{"compound": "TiRh4Al3", "space_group": "#123", "method": "DFT (PBEsol)", "heat of formation [eV/atom]": -1.0}
{"compound": "MgGa2Te4", "space_group": "#166", "method": "DFT-LDA", "heat of formation [eV/atom]": -0.4}
{"compound": "Mg3Zn2Se2Te3", "space_group": "#160", "method": "TM", "remark": "doubtful: it includes the strain energy of another functional's geometry", "heat of formation [eV/atom]": -0.7}
{"compound": "Y2GeS", "space_group": "I-42d", "method": "BEEF-vdW", "heat of formation [eV/atom]": -1.0}
{"compound": "Sn11C", "space_group": "#156", "method": "optB88-vdW", "heat of formation [eV/atom]": 0.3}
{"compound": "Hg3WN4", "space_group": "I-42m", "method": "PET-OMAD-S (machine-learned potential)", "heat of formation [eV/atom]": 0.4}
{"compound": "HgGaAlTe3Se", "space_group": "#1", "method": "PBEsol+D3(BJ)", "heat of formation [eV/atom]": -0.4}
{"compound": "chalcopyrite copper aluminium diselenide", "space_group": "#122", "method": "rev-vdW-DF2", "remark": "doubtful: it includes the strain energy of another functional's geometry", "heat of formation [eV/atom]": -0.6}
{"compound": "Cu3SbTe4", "space_group": "#121", "method": "r2SCAN+D3(BJ)", "heat of formation [eV/atom]": -0.1}
{"compound": "HfZrCS", "space_group": "R3m", "method": "HSE06 hybrid DFT", "heat of formation [eV/atom]": -1.5}
{"compound": "Cs3SO4F", "space_group": "#215", "method": "HSE06 hybrid DFT", "heat of formation [eV/atom]": -2.1}
{"compound": "Al3BN2P2", "space_group": "Pm", "method": "DFT (PBEsol)", "heat of formation [eV/atom]": -0.7}
{"compound": "Al2BiSbO8", "space_group": "#71", "method": "SOGGA11", "heat of formation [eV/atom]": -1.5}
{"compound": "CaCd2As2", "space_group": "#164", "method": "PET-MAD-S 1.6 (machine-learned potential)", "heat of formation [eV/atom]": -0.7}
{"compound": "Ta3NbW2Cu2", "space_group": "#25", "method": "DFT (PBEsol)", "heat of formation [eV/atom]": 0.0}
{"compound": "ScCoC2", "space_group": "#38", "method": "SevenNet-l3i5 (machine-learned potential)", "heat of formation [eV/atom]": -0.4}